First-principles data

r²SCAN gives Al5Sc3 (Cmmm, no. 65) a volume per atom of 18.4 Å3/atom.
PET-OMat-S (machine-learned potential) gives Al5N2As3 (R3m, no. 160) a volume per atom of 17.8 Å3/atom.
PET-OMat-S (machine-learned potential) gives In2Ga2AlSb5 (C2221, no. 20) ((001) plane strained biaxially by +0.5%) a volume per atom of 32.7 Å3/atom.
r2SCAN+SOC predicts that La2Pd4Sn3Si (P-4m2) has a volume per atom of 21.7 Å3/atom.